Calculated properties

Crystal  Space group  Functional  Average volume per atom [Å³/atom]
Sc4In3GaN8  Pm  DFT-r2SCAN  12